Simulation summary

At the r2SCAN meta-GGA level, LiF (lithium fluoride) in P6₃/mmc, #194 (remark: the crystal is unstable) shows an oxidative stability limit versus lithium of 6.25 V.